Computed values

L12 MnNi3 [Pm-3m], Co substituting for Mn, 1 in 8 by PBE → net magnetic moment of the simulation cell (spin only) 40.45 μ_B, maximum spin magnetic moment on a single atom 3.292 μ_B
ordered ZnS$_{0.5}$Se$_{0.5}$ [R3m], neutral missing Zn atom (v$_{\mathrm{Zn}}$) (next to 3 S and 1 Se), 28 atoms per supercell by PBE (remark: doubtful: the moment doesn't fit the electron count, so bands are partly filled on this k-mesh) → net magnetic moment of the simulation cell (spin only) 0.522 μ_B, maximum spin magnetic moment on a single atom 0.077 μ_B
Ba3CdF8 [Pm], neutral F vacancy (site 6 of 8), 24-atom cell by PW91 (remark: doubtful) → net magnetic moment of the simulation cell (spin only) 0.226 μ_B, maximum spin magnetic moment on a single atom 0.029 μ_B
TiPN$_3$ [Amm2], C at the N position (C$_{\mathrm{N}}$) (next to 1 P), substitution level 1/18 by r²SCAN → net magnetic moment of the simulation cell (spin only) 1 μ_B, maximum spin magnetic moment on a single atom 0.293 μ_B
wurtzite HgS, Cu at the Hg position (Cu$_{\mathrm{Hg}}$), substitution level 1/18 by PBE+D3 (remark: doubtful) → net magnetic moment of the simulation cell (spin only) 0.358 μ_B, maximum spin magnetic moment on a single atom 0.094 μ_B
InGaAl2N4 [I-4], neutral Ga vacancy, 40-atom cell by PBE+D3(BJ) → net magnetic moment of the simulation cell (spin only) 3 μ_B, maximum spin magnetic moment on a single atom 0.702 μ_B
GaAlN2 [P3m1], neutral Al vacancy (site 2 of 3), 48-atom cell by PBE (remark: doubtful: the moment doesn't fit the electron count, so bands are partly filled on this k-mesh) → net magnetic moment of the simulation cell (spin only) 2.035 μ_B, maximum spin magnetic moment on a single atom 0.428 μ_B
wurtzite AlN, neutral missing Al atom (v$_{\mathrm{Al}}$), biaxial ε$_∥$ = +2.4% on (0001), 48 atoms/cell by r²SCAN → net magnetic moment of the simulation cell (spin only) 3 μ_B, maximum spin magnetic moment on a single atom 0.483 μ_B